DFT results

| Formula | Space group | System | Method | Result |
|---|---|---|---|---|
| CrAu3 | Pm-3m | - | rVV10 | electronic density of states near the Fermi level (within about 0.2 eV) 0.461 states/eV per atom; mean magnitude of the group velocity on the Fermi surface 5.146 10⁵ m/s; spin polarisation in the vicinity of the Fermi level 5.72 %; largest atomic spin magnetic moment 3.942 μ_B |
| ordered ScTe$_{0.5}$S$_{0.5}$ | R3m, no. 160 | +1% biaxial strain in the (11-20) plane | DFT (r2SCAN) | mean magnitude of the group velocity on the Fermi surface 2.739 10⁵ m/s; strain energy 2.365 meV per atom; ⟨σ$_{∥}$⟩ (tension positive) 1.762 GPa |
| ordered Cd$_{0.6}$Zn$_{0.4}$Te | Imm2, no. 44 | - | PET-OMat-S+D3(BJ) (machine-learned potential) | E$_{f}$ -0.36 eV per atom |
| NiTa | Cmcm, no. 63 | - | PET-OMat-S (machine-learned potential) | VRH shear modulus G 40.92 GPa; E$_{VRH}$ 114.8 GPa; isotropic Poisson ratio (VRH) 0.403; polycrystalline longitudinal sound velocity 4.285 km/s; polycrystalline shear wave velocity 1.729 km/s; elastic Debye temperature θ$_{D}$ 238.9 K |